Simulation summary

Formula & Symmetry & Case & Functional & Remark & Result & experiment \\
\hline
tetragonal Zn$_3$P$_2$ & - & iridium incorporated on the zinc sublattice (site 1 of 3), substitution level 1/24 & SCAN+rVV10 & doubtful: it includes the strain energy of another functional's geometry & energy of substitution 1.29 eV & - \\
Pd$_2$GeO$_6$ & - & arsenic incorporated on the oxygen sublattice (next to 2 Ge and 1 Pd) in a sheet, substitution level 1/30 & HISS & doubtful & electron affinity χ 6.05 eV & - \\
Fe$_3$Te$_4$ & R-3, #148 & chlorine incorporated on the tellurium sublattice (3-fold site), substitution level 1/16 & r2SCAN meta-GGA & - & DOS near E$_F$ (about ±0.4 eV) 0.563 states/eV per atom; DOS spin polarization near E$_F$ 8.02 %; M$_{tot}$ per cell 29.49 μ_B; maximum local spin moment 2.862 μ_B & - \\
NiCu3O6 & Cmmm & N substituting for O (4-fold site), 1 in 18 & r²SCAN+rVV10 & doubtful: the cell's symmetry or starting geometry may have kept it from a lower structure & DOS near E$_F$ (about ±0.4 eV) 0.325 states/eV per atom; DOS spin polarization near E$_F$ -30.77 %; M$_{tot}$ per cell 5.921 μ_B; maximum local spin moment 0.853 μ_B & - \\
monoclinic Ca₂Y₄HfTiP₈ & C2/m & - & DFT-LDA & - & DOS near E$_F$ (about ±0.4 eV) 0.207 states/eV per atom & - \\
NbOBr2 & P-1 & - & r2SCAN meta-GGA & - & theoretical E$_{gap}$ 1.05 eV & - \\
Al$_4$P$_3$As & I-42m, #121 & germanium incorporated on the aluminum sublattice, substitution level 1/16 & HSE06 hybrid DFT & - & theoretical largest energy gap near the Fermi level 1.760 eV; theoretical energy gap between occupied and unoccupied states 0.000 eV & - \\
CaNiN & P42/mmc & B substituting for N, 1 in 8 & DFT-LDA & - & DOS near E$_F$ (about ±0.4 eV) 0.436 states/eV per atom & - \\
W$_3$ZrHf$_2$N$_6$ & P3, #143 & - & BEEF-vdW & - & DOS near E$_F$ (about ±0.4 eV) 0.174 states/eV per atom; excess enthalpy over a mechanical mixture of P-6 HfWN$_2$ and P-6 ZrWN$_2$ 1.467 meV/atom & - \\
Au5Ag6Ga & Immm & (001) surface, 17.9 Å film & r2SCAN meta-GGA & - & DOS near E$_F$ (about ±0.2 eV) 0.241 states/eV per atom & - \\
Ba2BiNbO6 & C2/c & Mg substituting for Bi, 1 in 4 & MACE-MPA-0+D3(BJ) (machine-learned potential) & - & energy of substitution -3.03 eV & - \\
A15 RhNb$_3$ & - & - & r2SCAN meta-GGA & - & unit-cell edge length a 5.146 Å & a = 5.115 Å (A15, quenched from 1000 C, X-ray diffraction) \\
CaBa$_2$B$_2$S$_6$ & C2/m, #12 & - & MS-PBEl & - & average electron effective mass 0.88 mₑ & - \\
B6N3P2As & P3m1 & neutral N vacancy (site 2 of 3), 48-atom cell & r2SCAN meta-GGA & - & DOS near E$_F$ (about ±0.4 eV) 0.078 states/eV per atom & - \\
Al$_3$Pt$_3$ZrHf$_2$ & Amm2, #38 & - & rMGGAC & doubtful: the cells may differ in a second way, such as a distortion that only some of them made, so their differences needn't come from the stated change & DOS near E$_F$ (about ±0.4 eV) 0.551 states/eV per atom & - \\
Ni$_2$MoSi$_3$ & Pmc2$_1$, #26 & iron incorporated on the molybdenum sublattice, substitution level 1/4 & HSE06 hybrid DFT & - & DOS near E$_F$ (about ±0.4 eV) 0.176 states/eV per atom; DOS spin polarization near E$_F$ 9.93 %; M$_{tot}$ per cell 2.466 μ_B; maximum local spin moment 2.573 μ_B & - \\